Computed values

Formula, Functional, Barrier to insertion [kJ/mol], net energy change from reactants to products [kJ/mol], Singlet-to-triplet excitation energy of the inserting species [kJ/mol]
Ga(CH3) + H3Si–SiH3 insertion reaction, MP2 (Psi4), 90.39, -85.62, 218.31
SiCl(OH) + H3Si–SiH3 insertion reaction, CCSD(T) at the basis limit, 102.45, -116.33, 261.64